[DFT-HSE06] Cs2Zn3S4 in Ibam: κL along a at 300 K (HSE06, BTE) = 1.67 W/m·K, lattice contribution to the thermal conductivity along b at 300 K (Boltzmann transport, HSE06 hybrid functional) = 1.44 W/m·K, lattice thermal conductivity along the c axis at 300 K (BTE, HSE06) = 0.76 W/m·K, HSE06 BTE mean free path Λ50 at 50% thermal conductivity accumulation at 300 K = 9.6 nm, κL,avg (300 K, isotopically pure, BTE, HSE06) = 1.30 W/m·K, fraction of the scattering of heat-carrying phonons arising from four-phonon (4ph) processes in an HSE06 Boltzmann transport calculation at 300 K = 15.3 %
[DFT-r2SCAN] Zn4TeS3 in R3m: average volume per atom = 21.7 Å³/atom
[DFT-r2SCAN] Hf3P in P42/n: net magnetization = 0.00 Bohr magnetons per atom
[DFT-r2SCAN] Tb2Co2Tl in Cmmm: volumetric mass density = 10.03 g/cm3, energy relative to the most stable decomposition products = 13 meV/atom, D(EF) = 0.57 per eV per atom
[r²SCAN with the gap of HSE06, with independent particles] SnCaSr in Pnma: highest principal refractive index n_max (λ → ∞) = 3.67, WDD single-effective-oscillator energy Eo = 2.3 eV
[r²SCANh] Zn2SiO4 in Pbca: calculated energy gap = 4.34 eV; vs expt.: Zn2SiO4 (willemite, R-3): band gap = 5.4 eV
[DFT-PBEsol] Al2Hf5C3 in R-3m, wavelength: 633, thickness: 10: lowest principal plasma energy = 1.73 eV, plasma frequency anisotropy ωp,mid/ωp,max along the principal axes = 1, reflectance at 633 nm = 45 %, plasmonic quality factor −ε1/ε2 at 633 nm = 0.00, color coordinate L* = 71, a* (redness/greenness) = 2
[ensemble Monte Carlo (on r²SCAN's valleys corrected by HSE06, with an input set by hand)] CdBeSi2As4 in I-4, bands: hse06, direction: fastest, kelvin: 300, field: 100, length: 50, alpha: 0.48 (remark: with an input chosen by hand, still rising where the simulation ends): maximum electron drift velocity = 0.913 10⁷ cm/s
[DFT-r2SCAN] CuKTe in P63/mmc: electronic contribution to the dielectric constant = 6.52, frequency of the lowest-lying optic mode at the zone centre = 42 cm-1, max. Gamma-point phonon frequency (incl. LO/TO splitting) = 190 cm-1, lowest polar phonon frequency = 99 cm-1, zero-frequency birefringence = 0.775
[BEEF-vdW] Nb5Sr2O9 in P4/mmm: volumetric mass density = 6.11 g/cm3, energy relative to the most stable decomposition products = 11 meV/atom, D(EF) = 0.17 per eV per atom
[DFT-r2SCAN] Fe9Co7 in Pm-3m: average volume per atom = 11.4 Å³/atom
[r²SCAN+rVV10] SnInS3(0001) in R-3: IP = 6.04 eV